Simulation summary

compound; symmetry; theory; result
VMnFe4Si2; R-3m; r2SCAN with spin–orbit coupling; total spin magnetisation (μ₀M_spin) 0.54 T
NdMnSi2; #63; DFT (r2SCAN); "C44 77.7 GPa; C55 75.7 GPa; C66 83.6 GPa"
Cs2Sc2NpS6; #12; r2SCAN+rVV10 shifted to the HSE06 gap; "static index of refraction (electronic only) 2.16; ion-clamped dielectric constant 4.66; RI at 589 nm 2.25; birefringence in the long-wavelength limit 0.151; birefringence at a wavelength of 589 nm 0.191; Abbe no. 16"
GdCoC2; #38; DFT (r2SCAN); "EFG Vzz (Gd) -6.26 ×10²¹ V/m²; gadolinium electric field gradient (EFG) asymmetry parameter 0.60; Gd quadrupolar coupling constant CQ (absolute value) 192 MHz; Gd NQR frequency ν_NQR (highest line) 102 MHz; EFG Vzz (Co) 9.16 ×10²¹ V/m²; cobalt electric field gradient (EFG) asymmetry parameter 0.24"
Cu5Si; P4/mmm; DFT (r2SCAN); "CIE 1976 lightness 86; CIELAB red-green coordinate a* 0.00; b* coordinate in CIELAB colour space 4; chroma (C*ab) 4"
RbNiScF6; #74; r2SCAN+U shifted to the HSE06 gap; "static index of refraction (electronic only) 1.45; ion-clamped dielectric constant 2.10; RI at 589 nm 1.46; birefringence in the long-wavelength limit 0.025; birefringence at a wavelength of 589 nm 0.027; Abbe no. 74"
CsPu2F7; #65; r2SCAN+U; "energy above hull (E_hull) 51 meV per atom; crystallographic density Dx 6.12 g/cm³"
CaCrCuAs2; #119; DFT (r2SCAN); "ρλ product along the least favorable axis 30.4 ×10⁻¹⁶ Ω m²; spin polarization of the current 100 %"
HfSe5; #63; r2SCAN+rVV10; "EFG Vzz (Hf) -3.36 ×10²¹ V/m²; hafnium electric field gradient (EFG) asymmetry parameter 0.48; Hf quadrupolar coupling constant CQ (absolute value) 274 MHz; Hf NQR frequency ν_NQR (highest line) 57.3 MHz"
DyMgIn; #189; DFT (r2SCAN); "plasma energy 1.78 eV; root mean square (RMS) electron velocity on the Fermi surface 4.87 ×10⁵ m/s; ρλ 78.5 ×10⁻¹⁶ Ω m²; ħω_p,min 1.40 eV; ħω_p (max) 2.35 eV; resistivity–mean free path product along the best axis 46.5 ×10⁻¹⁶ Ω m²"
C12H15ClN2OS; #2; r2SCAN+rVV10; "S quadrupolar coupling constant CQ (absolute value) 36.7 MHz; S NQR frequency ν_NQR (highest line) 19.9 MHz; EFG Vzz (Cl) 34.3 ×10²¹ V/m²; chlorine electric field gradient (EFG) asymmetry parameter 0.09; Cl quadrupolar coupling constant CQ (absolute value) 67.8 MHz; Cl NQR frequency ν_NQR (highest line) 33.9 MHz"
ordered TaGa1.5Al0.5; #12; DFT (r2SCAN); density of states at the Fermi energy 0.29 per eV per atom